HSE06 gives a copper substitutional in Si (charge -2, spin 1/2, about Cs symmetry, nucleus: Si with 1 Cu at 2.31 Å and 3 Si at 2.34 to 2.37 Å, with the most spin) (remark: the isotropic part lacks core polarization) an isotropic HFCC of ²⁹Si of -245 MHz and an axial spin-dipolar term b of the ²⁹Si A-tensor (A∥ = a_iso + 2b) of -27.9 MHz.